* Cl2Na5S4Sb (Amm2, orthorhombic): r²SCAN+rVV10 conduction-band effective mass 1.30 m0
* Ga3SiV12 (Pmmm, orthorhombic): r²SCAN formation energy per atom -0.3 eV per atom
* Ag2BaF2SrTe2 (P4mm, tetragonal): r²SCAN ab-plane effective electron mass 0.27 m0, electron effective mass along c 0.37 m0
* C11H21O2P (P-1): r²SCAN+rVV10 shifted to the HSE06 gap refractive index n (λ → ∞) 1.63, optical permittivity ε_opt 2.67, 589 nm refractive index 1.65, long-wavelength refractive-index anisotropy 0.119, optical birefringence at 589 nm 0.133, Abbe no. 46
* AsF5N2 (P1, triclinic): r²SCAN+rVV10 formation energy per atom -1.7 eV per atom
* Al2CuSr (Cmcm, orthorhombic): r²SCAN bulk elastic modulus 53 GPa
* InMgPd (Pnma, orthorhombic): r²SCAN unsigned quadrupole coupling constant (QCC) of Pd 47.1 MHz, highest-frequency Pd NQR line 13.4 MHz, principal component of the electric field gradient at the indium site -9.72 ×10²¹ V/m², EFG asymmetry parameter η at the In site 0.81, unsigned quadrupole coupling constant (QCC) of In 181 MHz, highest-frequency In NQR line 28.6 MHz
* B2CRh2Sm (I4/mmm, tetragonal): r²SCAN number of 5d electrons per samarium atom in filled states 1.8, centroid of the occupied Sm 5d PDOS (EF = 0) -3.08 eV, number of 4d electrons per rhodium atom in filled states 8.2, centroid of the occupied Rh 4d PDOS (EF = 0) -2.60 eV, number of 2p electrons per boron atom in filled states 2.4, centroid of the occupied B 2p PDOS (EF = 0) -4.44 eV
* CaMg9Au3 (C2/m): r²SCAN plasma frequency 5.00 eV, Fermi-surface rms average of vF 7.09 ×10⁵ m/s, resistivity–mean free path product (ρλ) 15.3 ×10⁻¹⁶ Ω m², minimum plasma frequency 4.78 eV, largest intraband plasma frequency 5.17 eV, best-axis ρλ 14.3 ×10⁻¹⁶ Ω m²
* BiFeO6Sc2 (R3, rhombohedral): r²SCAN+U shifted to the HSE06 gap photon energy hν at the 1 per micron onset of direct absorption 3.01 eV, calculated optical absorption onset relative to Eg 0.05 eV, photon energy hν at the 10 per micron onset of direct absorption 3.16 eV, coefficient of direct absorption for 589 nm light 0.00 per μm, photovoltaic efficiency limit of a 0.5 μm film from direct optical transitions 4.5 %
* Cl4FeRbTl (P-1, triclinic): HSE06 calculated bandgap 3.6 eV
* PdSe5Ta (Cmcm, orthorhombic): r²SCAN+rVV10 principal component of the electric field gradient at the tantalum site -6.85 ×10²¹ V/m², EFG asymmetry parameter η at the Ta site 0.47, unsigned quadrupole coupling constant (QCC) of Ta 525 MHz, highest-frequency Ta NQR line 110 MHz
* Ag2BeGeO4 (I-4, tetragonal): r²SCAN number of 4d electrons per silver atom in filled states 9.9, occupied Ag 4d band centre relative to the VBM -1.80 eV, number of 4s electrons per germanium atom in filled states 0.6, occupied Ge 4s band centre relative to the VBM -8.10 eV, number of 4p electrons per germanium atom in filled states 1.1, occupied Ge 4p band centre relative to the VBM -5.11 eV
* Cs9Fe2O8 (C2/c, monoclinic): r²SCAN+U principal component of the electric field gradient at the iron site 1.90 ×10²¹ V/m², EFG asymmetry parameter η at the Fe site 0.79
* AlCo2Ta2 (P4/mbm, tetragonal): r²SCAN elastic modulus c11 294 GPa, elastic modulus c12 152 GPa, elastic modulus c13 144 GPa, elastic modulus c33 328 GPa, elastic modulus c44 121 GPa, elastic modulus c66 106 GPa
* Ba2HfMgS5 (Cmc2_1, orthorhombic): r²SCAN+rVV10 elastic modulus c44 27.8 GPa, elastic modulus c55 31.1 GPa, elastic modulus c66 32.8 GPa
* Cu3HfZr (Cmcm, orthorhombic): r²SCAN mean net atomic charge of Hf from Bader analysis 1.14 e, mean net atomic charge of Zr from Bader analysis 1.43 e, mean net atomic charge of Cu from Bader analysis -0.86 e
* PdZnIn (I4/mmm): r²SCAN mean net atomic charge of Pd from Bader analysis -0.64 e, mean net atomic charge of Zn from Bader analysis 0.31 e, mean net atomic charge of In from Bader analysis 0.34 e
* Se2TeZr2 (C2/c, monoclinic): r²SCAN mean net atomic charge of Zr from Bader analysis 1.75 e, mean net atomic charge of Te from Bader analysis -1.03 e, mean net atomic charge of Se from Bader analysis -1.24 e
* BiCdK2SbSr (Pmc2_1, orthorhombic): r²SCAN+rVV10 calculated bandgap 0.5 eV
* KNa2BiBr6 (R3): r²SCAN+rVV10 conduction-band effective mass 2.50 m0
* CHfNi (P-62m, hexagonal): r²SCAN electronic density of states at the Fermi level N(EF) 0.12 per eV per atom
* GeRb4Se6W (P1, triclinic): r²SCAN+rVV10 cell volume per atom 34 Å³ per atom
* HIRb2 (R-3m, rhombohedral): r²SCAN+rVV10 closest Rb–H contact distance 3.13 Å, closest Rb–I contact distance 3.58 Å